DFT results

| compound | space group | system | theory | remark | result |
|---|---|---|---|---|---|
| zinc-blende Si₀.₅Ge₀.₅ | - | interstitial fluorine, an ordered alloy, charge 0, spin 1/2, about Cs symmetry, nucleus: Ge with 4 Si at 2.38 to 2.41 Å, 3.27 Å from the atom with the most spin, mean of 2 alike | HSE06 | this charge is never the stable one; the isotropic part lacks core polarization | germanium-73 hyperfine tensor eigenvalue closest to zero -15.5 MHz; ⁷³Ge A-tensor principal component (second largest in magnitude) -16.4 MHz; principal component of A(⁷³Ge) with the largest absolute value -16.4 MHz |
| 3C-SiC | F-43m | nickel-for-silicon substitution | DD-RSH-CAM | this method missed its lab check on levels | full width at half maximum of the emission band at room temperature for electron capture at charge 0 0.36 eV |
| electron-impact ion-pair formation from gas-phase SiCl(NH₃) giving Si(NH₃)⁺ and Cl⁻ | - | - | ωB97M-V//ωB97X-D3(BJ) | not checked against measurements | thermochemical onset at 0 K 7.08 eV |
| 3C-SiC (F-43m) with Sb on 3.12% of the C sites (1.5×10²¹ cm⁻³) | - | periodic array of neutral dopants, at the undoped r2SCAN lattice, no spin-orbit coupling | HSE06 on r2SCAN geometries | not checked against measurements | n/ND 1; theoretical energy gap of the pure host crystal 2.223 eV |